Simulation summary

With DFT-PBEsol, we obtain for ordered AuCl0.75Br0.25 (P4/mmm, no. 123) a V/N of 19.1 Å3/atom.